When cleavage through a sheet of Si on Al sites in the (01-12) plane of Al2O3 (R-3c) (corundum-type structure, 2.05 Si per nm² or 1 per 2 primitive cells of the plane, neutral cell, cut between atomic planes 1.35 Å apart, with O outermost on both sides) is calculated with r2SCAN+rVV10 on r2SCAN geometries (remark: not checked against measurements; may depend on the slab's thickness), the relaxed ΔW_sep per Si atom (bulk-to-surface E_seg, negative if embrittling) is -2.82 eV, the relative change in relaxed work of separation with respect to the pure crystal is -21.1 % and the energy per unit cross-sectional area to cleave into two relaxed surfaces is 3.47 J/m².